According to hybrid DFT (HSE06), rhombohedral BaTa2O11P2 in #166 has an optical dielectric constant of 3.24, an optical refractive index of 1.80, a double refraction of 0.068, a sub-bandgap reflectance of 0.082 and an electronic polarisability of 24.1 Å³ per formula unit.

At the hybrid DFT (HSE06) level, tetragonal SnSr4Se5 in #79 shows an optical dielectric constant of 5.96, an optical refractive index of 2.44, a double refraction of 0.109, a sub-bandgap reflectance of 0.175 and an electronic polarisability of 44.6 Å³ per formula unit.

At the r2SCAN+U and HSE06 level, TiV3O8 in Cc shows an optical dielectric constant of 5.33, an ionic contribution to the dielectric constant of 13.3, an optical refractive index of 2.31, a double refraction of 0.095, a sub-bandgap reflectance of 0.156 and an electronic polarisability of 19.6 Å³ per formula unit.

At the DFT (r2SCAN) level, rhombohedral SrZn3C4O12 in #155 (remark: has imaginary modes) shows an optical dielectric constant of 3.01, an optical refractive index of 1.74, a double refraction of 0.196, a sub-bandgap reflectance of 0.072, an electronic polarisability of 20.2 Å³ per formula unit and a frequency of the highest polar LO mode of 1603 cm-1.

At the r2SCAN and HSE06 level, rhombohedral BiGdO3 in #148 shows an optical dielectric constant of 4.71, an ionic contribution to the dielectric constant of 22.0, an optical refractive index of 2.17, a double refraction of 0.072, a sub-bandgap reflectance of 0.136 and an electronic polarisability of 10.5 Å³ per formula unit.

According to DFT (r2SCAN), hexagonal CaAs2O6 in #193 has an optical dielectric constant of 3.33, an ionic contribution to the dielectric constant of 6.09, an optical refractive index of 1.82, a double refraction of 0.165, a sub-bandgap reflectance of 0.085 and an electronic polarisability of 10.8 Å³ per formula unit. Measurements on CaAs2O6 (P-31m) find a refractive index of 1.629 (at 589 nm, least principal value).

According to hybrid DFT (HSE06), monoclinic WNiDyNaO6 in #4 has an optical dielectric constant of 4.29, an optical refractive index of 2.07, a double refraction of 0.060, a sub-bandgap reflectance of 0.122 and an electronic polarisability of 14.1 Å³ per formula unit.

At the hybrid DFT (HSE06) level, orthorhombic GaLiSiO4 in #33 shows an optical dielectric constant of 2.57, an optical refractive index of 1.60, a double refraction of 0.024, a sub-bandgap reflectance of 0.054 and an electronic polarisability of 6.81 Å³ per formula unit.

At the DFT (r2SCAN) level, orthorhombic ZnY2S4 in #62 shows an optical dielectric constant of 5.43, an ionic contribution to the dielectric constant of 7.62, an optical refractive index of 2.33, a double refraction of 0.017, a sub-bandgap reflectance of 0.159 and an electronic polarisability of 23.9 Å³ per formula unit.

According to hybrid DFT (HSE06), triclinic Nb4Li3O12 in #1 has an optical dielectric constant of 4.75, an optical refractive index of 2.18, a double refraction of 0.109, a sub-bandgap reflectance of 0.138 and an electronic polarisability of 28.6 Å³ per formula unit.

At the hybrid DFT (HSE06) level, monoclinic TiZnSiO5 in #9 shows an optical dielectric constant of 3.59, an optical refractive index of 1.89, a double refraction of 0.070, a sub-bandgap reflectance of 0.095 and an electronic polarisability of 10.4 Å³ per formula unit.

At the hybrid DFT (HSE06) level, huntite-type YSc3B4O12 shows an optical dielectric constant of 3.25, an optical refractive index of 1.80, a double refraction of 0.078, a sub-bandgap reflectance of 0.082 and an electronic polarisability of 22.1 Å³ per formula unit.

At the DFT (r2SCAN) level, triclinic Ga2ZnSeS3 in #1 shows an optical dielectric constant of 5.80, an ionic contribution to the dielectric constant of 3.10, an optical refractive index of 2.41, a double refraction of 0.030, a sub-bandgap reflectance of 0.171 and an electronic polarisability of 22.4 Å³ per formula unit.

According to r2SCAN and PBEsol+U, tetragonal Ga2CoSe4 in #82 has an optical dielectric constant of 8.69, an ionic contribution to the dielectric constant of 2.43, an optical refractive index of 2.95, a double refraction of 0.065, a sub-bandgap reflectance of 0.243 and an electronic polarisability of 28.7 Å³ per formula unit.

At the DFT (r2SCAN) level, chalcopyrite MgSiN2 shows an optical dielectric constant of 4.16, an ionic contribution to the dielectric constant of 4.34, an optical refractive index of 2.04, a double refraction of 0.065, a sub-bandgap reflectance of 0.117 and an electronic polarisability of 5.17 Å³ per formula unit.

At the DFT (r2SCAN) level, tetragonal Cu2La2O2TeS in #99 shows an optical dielectric constant of 7.35, an ionic contribution to the dielectric constant of 13.6, an optical refractive index of 2.71, a double refraction of 0.210, a sub-bandgap reflectance of 0.213 and an electronic polarisability of 24.3 Å³ per formula unit.

At the r2SCAN+U and HSE06 level, NiSnTeO6 in P-31c shows an optical dielectric constant of 4.22, an ionic contribution to the dielectric constant of 6.94, an optical refractive index of 2.05, a double refraction of 0.080, a sub-bandgap reflectance of 0.119 and an electronic polarisability of 12.2 Å³ per formula unit.

At the hybrid DFT (HSE06) level, usovite-type Fe2CuCaBa2F14 shows an optical dielectric constant of 2.40, an optical refractive index of 1.55, a double refraction of 0.007, a sub-bandgap reflectance of 0.046 and an electronic polarisability of 20.8 Å³ per formula unit.

At the DFT (r2SCAN) level, monoclinic MoNdBO6 in #14 shows an optical dielectric constant of 3.85, an ionic contribution to the dielectric constant of 9.23, an optical refractive index of 1.96, a double refraction of 0.046, a sub-bandgap reflectance of 0.105 and an electronic polarisability of 13.1 Å³ per formula unit.

At the hybrid DFT (HSE06) level, monoclinic CaNi2P2O8 in #15 shows an optical dielectric constant of 2.94, an optical refractive index of 1.72, a double refraction of 0.023, a sub-bandgap reflectance of 0.069 and an electronic polarisability of 14.4 Å³ per formula unit.

At the DFT (r2SCAN) level, Rb2C2O4 in P21/c shows an optical dielectric constant of 2.33, an ionic contribution to the dielectric constant of 3.60, an optical refractive index of 1.53, a double refraction of 0.040, a sub-bandgap reflectance of 0.043 and an electronic polarisability of 9.80 Å³ per formula unit.

At the hybrid DFT (HSE06) level, orthorhombic CeSi3N5 in #19 shows an optical dielectric constant of 4.82, an optical refractive index of 2.19, a double refraction of 0.016, a sub-bandgap reflectance of 0.140 and an electronic polarisability of 14.1 Å³ per formula unit.

At the hybrid DFT (HSE06) level, InNbF6 in R-3 shows an optical dielectric constant of 2.48, an optical refractive index of 1.57, a double refraction of 0.056, a sub-bandgap reflectance of 0.050 and an electronic polarisability of 11.9 Å³ per formula unit.

At the hybrid DFT (HSE06) level, orthorhombic SbN2F5 in #71 shows an optical dielectric constant of 1.90, an optical refractive index of 1.38, a double refraction of 0.043, a sub-bandgap reflectance of 0.025 and an electronic polarisability of 7.17 Å³ per formula unit.